Calculated properties

Task: estimate the PBE result for a neutral native S interstitial (Sᵢ) in Nb₄VS₈ in P6₃/mmc (supercell size: 26 atoms).
Answer: average DOS within approximately ±0.4 eV of the Fermi level 0.238 states/eV per atom, spin polarization ratio near the Fermi energy 47.06 %, total spin magnetic moment of the cell 2.44 Bohr magnetons and maximum site-projected spin moment 1.956 Bohr magnetons

Task: estimate the LAK result for the neutral Pb vacancy (V_{Pb}) in AgPb in Pm3̄m (supercell size: 32 atoms).
Answer: average DOS within approximately ±0.4 eV of the Fermi level 0.349 states/eV per atom

Task: estimate the LDA result for neutral N at an interstitial site (Nᵢ) in LiMg₂Ga in Fm3̄m (supercell size: 32 atoms).
Answer: average DOS within approximately ±0.4 eV of the Fermi level 0.227 states/eV per atom

Task: estimate the r²SCAN+SOC result for Ga substituting for Si (Ga_{Si}) in α-ThSi2-type LaSi₂ (substituted fraction x = 1/20).
Answer: average DOS within approximately ±0.4 eV of the Fermi level 0.427 states/eV per atom

Task: estimate the AM05 result for Au substituting for Pd (Au_{Pd}) in Pd₂Si in Fm3̄m (substituted fraction x = 1/16) (remark: doubtful: the average over energy may be far from the value at the Fermi level itself, and can even change the other way).
Answer: average DOS within approximately ±0.4 eV of the Fermi level 0.475 states/eV per atom

Task: estimate the r2SCAN result for the neutral Sr vacancy (V_{Sr}) (6-fold site) in Sr₃Hg₂ in P4/mbm (supercell size: 30 atoms).
Answer: average DOS within approximately ±0.4 eV of the Fermi level 0.807 states/eV per atom

Q: What does revTPSS give for Ga₆N₅P in P3m1?
A: The average DOS within approximately ±0.4 eV of the Fermi level is 0.048 states/eV per atom.

Task: estimate the LDA result for lautite (CuAsS).
Answer: average DOS within approximately ±0.4 eV of the Fermi level 0.106 states/eV per atom

Q: What does r2SCAN give for MnCoPd₆ in P4/mmm?
A: The average DOS within approximately ±0.4 eV of the Fermi level is 0.738 states/eV per atom, the spin polarization ratio near the Fermi energy is -30.46 % and the maximum site-projected spin moment is 4.068 Bohr magnetons.

Task: estimate the LDA result for ordered Sn₀.₃₇₅Si₀.₁₂₅Ge₀.₅ in P4̄3m.
Answer: average DOS within approximately ±0.4 eV of the Fermi level 0.072 states/eV per atom

Q: What does LDA give for the neutral Ir vacancy (Vac_{Ir}) in L10 VIr (32-atom supercell at +0.75% (001) epitaxial strain)?
A: The average DOS within approximately ±0.4 eV of the Fermi level is 1.070 states/eV per atom.

Task: estimate the PBEsol result for Pb substituting for Mo (Pb_{Mo}) (next to 4 Mo and 4 W) in WMo₂ in C2/m (x_Pb = 6.25%).
Answer: average DOS within approximately ±0.4 eV of the Fermi level 0.576 states/eV per atom

Task: estimate the PBEsol result for Ga substituting for Si (Ga_{Si}) in NbSiC₂ in R3m (substituted fraction x = 1/7).
Answer: average DOS within approximately ±0.4 eV of the Fermi level 0.371 states/eV per atom

Task: estimate the WC result for hcp In.
Answer: average DOS within approximately ±0.4 eV of the Fermi level 0.476 states/eV per atom

Q: What does LDA give for cubic BaMoO₃?
A: The average DOS within approximately ±0.4 eV of the Fermi level is 0.389 states/eV per atom.

Task: estimate the LDA result for P substituting for C in Cr3TaCN3 in P3m1 (1 in 4).
Answer: average DOS within approximately ±0.4 eV of the Fermi level 0.481 states/eV per atom, total spin magnetic moment of the cell 0.000 Bohr magnetons and maximum site-projected spin moment 0.000 Bohr magnetons

Task: estimate the PBE result for C substituting for N (next to 3 Hf and 3 Zr) in Hf2Zr3N5 in C2/m (1 in 15).
Answer: average DOS within approximately ±0.4 eV of the Fermi level 0.315 states/eV per atom

Task: estimate the vdW-DF-cx result for As substituting for Si (5-fold site) in ThCoSi3 in I4mm (1 in 15) (remark: doubtful: the average over energy may be far from the value at the Fermi level itself, and can even change the other way).
Answer: average DOS within approximately ±0.4 eV of the Fermi level 0.389 states/eV per atom

Task: estimate the PBEsol result for NbWTa₂S₆Se₂ in Pm.
Answer: average DOS within approximately ±0.4 eV of the Fermi level 0.519 states/eV per atom

Q: What does MS2 give for TaPbSeS in P31m (remark: doubtful)?
A: The average DOS within approximately ±0.4 eV of the Fermi level is 0.306 states/eV per atom.

Task: estimate the PBE result for NbWS₂Se₂ in P6̄m2 (remark: doubtful).
Answer: average DOS within approximately ±0.4 eV of the Fermi level 0.411 states/eV per atom

Task: estimate the SCAN result for B substituting for C (B_{C}) (next to 4 V and 2 W) in WVC₂ in Pmm2 (x_B = 25%).
Answer: average DOS within approximately ±0.4 eV of the Fermi level 0.773 states/eV per atom

Q: What does PBE give for WSiGe in Cmmm?
A: The average DOS within approximately ±0.4 eV of the Fermi level is 0.190 states/eV per atom.

Q: What does PBE give for Fe substituting for Rh (Fe_{Rh}) (8-fold site) in Ru₂Rh₃CoAl₆ in Pmmm (x_Fe = 8.33%)?
A: The average DOS within approximately ±0.4 eV of the Fermi level is 0.364 states/eV per atom, the spin polarization ratio near the Fermi energy is -16.86 % and the maximum site-projected spin moment is 1.694 Bohr magnetons.

Task: estimate the PBEsol result for a two-dimensional (2D) nanosheet of Ba₄ZrSn₃P₄Cl₄.
Answer: average DOS within approximately ±0.4 eV of the Fermi level 0.334 states/eV per atom

Q: What does RPBE give for B1 CdO (remark: doubtful)?
A: The average DOS within approximately ±0.4 eV of the Fermi level is 0.049 states/eV per atom.

Task: estimate the LDA result for S substituting for P (S_{P}) (next to 1 Al, 2 B and 1 P) in AlBP₂ in C2/m (substituted fraction x = 1/24).
Answer: average DOS within approximately ±0.4 eV of the Fermi level 0.103 states/eV per atom

Q: What does r2SCAN give for a neutral vacancy (V_{Ge}) in simple cubic Ge in Pm3̄m (supercell size: 32 atoms)?
A: The average DOS within approximately ±0.4 eV of the Fermi level is 0.419 states/eV per atom.

Task: estimate the PBEsol result for Mo substituting for Cr (Mo_{Cr}) in Z-phase NbCrN (substituted fraction x = 1/8).
Answer: average DOS within approximately ±0.4 eV of the Fermi level 0.402 states/eV per atom

Task: estimate the r2SCAN result for the neutral Ag vacancy (V_{Ag}) in NaAg₂ in Fd3̄m (supercell size: 24 atoms).
Answer: average DOS within approximately ±0.4 eV of the Fermi level 0.270 states/eV per atom

Q: What does PBE give for O substituting for N (site 1 of 3) in Hf3Zr2N5 in R-3m (6.67% O)?
A: The average DOS within approximately ±0.4 eV of the Fermi level is 0.330 states/eV per atom.

Task: estimate the PBEsol result for TaW₃Si₈ in Cmmm.
Answer: average DOS within approximately ±0.4 eV of the Fermi level 0.234 states/eV per atom